Computed values

Compound, Case, Functional, Remark, Result
hydroxylated m-ZrO2(-111) slab carrying 4.5 bridging OH per nm², "reaction Ru(tmm)(CO)3 → RuC7H6O3* (in which its C bonds to the surface's O; Ru(tmm)(CO)3 = tricarbonyl(trimethylenemethane)ruthenium), 1.33 nm² periodic slab model", rev-vdW-DF2//r2SCAN+rVV10, not checked against measurements, "energy of the adsorbed products relative to the separated reactants, with surface annealing -0.32 eV"
"silicon (100) (clean p(2×2) asymmetric-dimer starting surface, HCl uptake 1.7 nm⁻²)", "recoil ejection of Cl from the surface, momentum imparted along the outward normal to the topmost atom, Cl, held to the surface by 1 Cl-Si bond, 1.18 nm² surface cell at 0 K", r2SCAN, this method missed its lab check on differences between elements' cohesive energies, single-point removal energy of neutral Cl with no geometry optimization 4.11 eV
clean W(100), "one impact of a neutral 25 eV He atom, incident along the normal, on a line that passes 0.19 Å from W 1.5 Å below the top and 0.21 Å from W 4.7 Å below the top, slab at 0 K", r2SCAN molecular dynamics, "not checked against measurements; one trajectory, not a mean", residual broken-bond count in the slab 0.00
amorphous InGaZnO4 (a-InGaZnO4), "Zn atom (neighbours O at 1.92, 2.00 and 2.08 Å; H at 1.69 Å; nearest metal Ga at 2.99 Å; 1.69 Å from the defect) at an O vacancy holding two H (charge 0; as two H on metals; the missing O was bonded to 1 Ga and 2 Zn; nearest metals Zn at 1.5 Å, Zn at 2.7 Å, Zn at 2.8 Å, Zn at 3.5 Å and Ga at 3.5 Å)", LAK on r2SCAN geometries, such values missed their lab check; a learned potential made the glass; the structure isn't a minimum in HSE06; includes a lasting rearrangement of the glass, C_Q(⁶⁷Zn) 20.4 MHz; EFG asymmetry parameter η 0.55
amorphous In-Ga-Zn oxide (In:Ga:Zn = 4:1:1), "In atom (bonded to 5 O; 3.44 Å from the defect) at an O vacancy holding one H (charge -1; as H on metal; the missing O was bonded to 4 In; nearest metals Ga at 1.7 Å, In at 1.7 Å, In at 1.8 Å, In at 3.2 Å and Zn at 3.6 Å)", r2SCAN, "not checked against measurements; a learned potential made the glass; it may ionize in a larger cell; metals trap two of the electrons, and in HSE06 such forms are almost never as stable as charge +1; without the cell's charged background, about 0.2 eV higher per unit of positive charge; with the core hole its sign may differ", "ΔEB(In 1s, initial state) with respect to the pristine-film In average 0.13 eV; In 1s binding energy shift without final-state effects, relative to the same atom in the absence of the defect 0.14 eV"
Ti(C6H6)2 adsorbed on Al-terminated Al3Ti(110), -, optB88-vdW//rev-vdW-DF2, the same calculation in rev-vdW-DF2 missed its lab check, "surface binding energy of the adsorbate, Eb (negative if bound) -0.89 eV; formation energy E_f with respect to solid titanium and gaseous CH4 and H2 11.63 eV"
2×1-reconstructed clean Si(001), "reaction BH3(g) → BH2* + H* (dissociative adsorption; BH2 goes to the Sn atom and H to the Si atom) at the two atoms of one dimer (bare Si and bare Sn), 2.36 nm² simulation cell", RPBE//r2SCAN+rVV10, r2SCAN+rVV10 missed its lab check on barriers, activation energy from the adsorbed state 0.27 eV; ETS − E(separated reactants) -0.89 eV; reverse reaction barrier 0.19 eV
N3≡Ga• dangling bond near the HfO2/GaN(0001) interface, "0.7 Å into the GaN from interface 1, the Ga face, (0001), of GaN against HfO2, total charge 0, reaction: Ga• + H2 → Ga-H + H", LC-ωPBE, "one path at one site in one model; the released atom ends up bonded, not free; a doubtful saddle; no saddle lies above both ends; not checked against measurements", energy of the transition state with respect to the neutral dangling bond plus free H2 1.04 eV
amorphous HfO2 surface with an OH density of 6.7 nm⁻², "reaction [C4H9S]* + HfCp2Cl2 → Cl* + [C4H9S]Hf(C5H5)2Cl (HfCp2Cl2 = dichlorobis(cyclopentadienyl)hafnium) at a full inhibitor layer of butanethiol (bound by BuSH + OH* → C4H9S* + H2O; 3.3 per nm²), less one molecule per cell,, 1.19 nm² periodic slab model", optB88-vdW//r2SCAN+rVV10, not checked against measurements; one patch of a glass that a learned potential made, overall energy change of reaction from isolated reactants to isolated products 0.66 eV
"H-covered Si(001)-2×1, with its top two layers of Ge", "reaction H* + H* → H2(g) (recombinative desorption; both atoms leave one Ge atom) with both atoms from the first of two neighbouring top atoms that aren't dimerised (GeH-H and GeH-H), 2.36 nm² simulation cell", r2SCAN+rVV10, -, "d(H–H) at the TS (bond formed) 1.27 Å; R(Ge-H) in the transition-state geometry, shorter of the two bonds broken 1.59 Å; transition-state interatomic distance of the Ge–H bond broken in the reaction, larger of two values 1.71 Å; lower limit of the transition-state imaginary frequency 1102 cm-1"
amorphous SiO2 surface with an OH density of 4.1 nm⁻², "etch step (*O)2SiF2 + HF(g) → (*O)SiF3 + *OH (HF breaking the Si-O back bond; once the site has reacted with 1 HF), Si site with initial d(Si–F) = 1.57, 1.57 Å and d(Si–O) = 1.61, 1.61 Å, 1.45 nm² supercell", transition-state theory on r2SCAN+rVV10, "this method missed its lab check on barriers; one patch of a glass that a learned potential made; one site of one small amorphous model; the surface is metastable, as it has a lower form", "log10 of the reaction rate per free site (s⁻¹) from the gas at 1 Torr and 250 °C -4.4; log10 of the reaction rate per free site (s⁻¹) from the gas at 1 Torr and 600 °C -1.7; log10 k (k in s⁻¹) at 25 °C, starting from the adsorbed state -11.1; log10 k (k in s⁻¹) at 250 °C, starting from the adsorbed state -1.0; log10 k (k in s⁻¹) at 600 °C, starting from the adsorbed state 4.4"
single Rh atom on freestanding pristine monolayer PtSe2 in the 1T phase, -, RPBE on r2SCAN+rVV10 geometries, the same calculation in r2SCAN+rVV10 missed its lab check; may not be converged, "binding energy at the most stable site, relative to the free atom (positive = bound) 2.81 eV; energy at the penetration transition state, referenced to the free atom -1.19 eV"